Calculated properties

r2SCAN meta-GGA gives Hg2Mg2Se3Te (R3m, #160) (at the lattice parameters of Cd2Hg2Se3Te) a lowest q = 0 optical phonon frequency ν_opt (minus sign if imaginary) of 19.59 cm-1. DFT (PBEsol) predicts that SnAlMg6 (P4/mmm, #123) has a theoretical band gap of 0.00 eV. DFT (PBEsol) predicts that Na2RuBr6 (R-3) (remark: doubtful: it includes the strain energy of another functional's geometry) has a ΔH_f of -0.95 eV atom⁻¹. As measured, CuScS2 (P3m1) has a = 3.729, c = 6.099 Å (trigonal). r2SCAN meta-GGA gives CuScS2 (P3m1, #156) a cell length a of 3.734 Å, a c-axis length of 5.998 Å, a density of 3.959 g/cm^3 and a mean NN distance of 2.344 Å. HSE06 hybrid DFT gives Sn2Au (R-3m, #166) (+0.75% [11-20]/[0001] shear strain) (remark: doubtful) a strain energy of 0.062 meV/atom and a stress in shear of 0.115 GPa. r2SCAN meta-GGA predicts that AlNiRuHf (F-43m, #216) (remark: without LO-TO splitting) has a top zone-centre optical mode of 285 cm-1. HSEsol predicts that SrH4O2BrCl (Cm, #8) has a theoretical band gap of 6.15 eV. optB86b-vdW gives ordered Ba0.5Sr0.5F (R-3m, #166) (biaxially strained by +1.5% in the (0001) plane) (remark: doubtful) a mean carrier speed at the Fermi energy of 2.608 10⁵ m/s. r2SCAN meta-GGA gives AuCd2InSe4 (Cm) a ΔH_f of -0.56 eV atom⁻¹. DFT-LDA predicts that Re3Ta (P2/m, #10) has an electronic density of states near the Fermi level (within about 0.2 eV) of 0.861 states/eV per atom and a mean carrier speed at the Fermi energy of 5.196 10⁵ m/s. PET-OMat-S (machine-learned potential) gives In2AlNAs2 (I-4m2) a G_H of 34.40 GPa, a Young's modulus E in the Hill approximation of 88.59 GPa, an elastic modulus C11 of 131.4 GPa, an elastic modulus C12 of 30.84 GPa, an elastic modulus C13 of 51.18 GPa and an elastic modulus C33 of 98.27 GPa. RS-DDH predicts that Cd3S2Te (I-4m2, #119) has a theoretical minimum vertical band gap of 1.316 eV. DFT (PBEsol) predicts that Al2In2PSb3 (Pmm2, #25) has a K_0 of 53 GPa. HISS predicts that VRu3Ta2N6 (P-6m2, #187) (at the lattice parameters of Ta2Nb3VN6) has a theoretical band gap of 0.00 eV. MACE-MPA-0 (machine-learned potential) gives GaCo2Ge (Fm-3m, #225) a V/N of 11.9 A^3/atom. PBEsol+DMFT predicts that Ti2TaSi2 (P4/mbm) has a largest long-lived d-shell local moment in the paramagnetic state of 0.084 Bohr magnetons, a maximum equal-time d-shell moment of 1.618 Bohr magnetons and a mass enhancement factor of 1.088.